{"formula": "PSeSiTeY4", "sg": "#10", "xc": "DFT-r2SCAN", "theoretical density [g/cm^3]": 5.064, "average nearest-neighbor distance [angstrom]": 2.876, "unit-cell parameter a [angstrom]": 7.161, "b-axis length [angstrom]": 4.129, "c-axis length [angstrom]": 7.290, "lattice angle β of the conventional cell [deg]": 109.1}
{"formula": "S2Se2SnV", "sg": "#8", "xc": "DFT (LDA)", "D(E) averaged from about 0.4 eV below to about 0.4 eV above EF [states/eV per atom]": 0.574, "degree of spin polarisation around EF [%]": 49.63, "maximum local spin moment [μ_B]": 1.080}
{"formula": "Ni3AsS", "sg": "Pmc21", "case": "(110) surface, 9.5 Å film", "xc": "optB88-vdW", "D(E) averaged from about 0.2 eV below to about 0.2 eV above EF [states/eV per atom]": 0.762}
{"formula": "fergusonite lutetium tantalate", "sg": "#15", "case": "Ru_{Lu}, 1 out of 4", "xc": "MS-B86bl", "remark": "doubtful: it includes the strain energy of another functional's geometry", "energy of substitution [eV]": 9.4}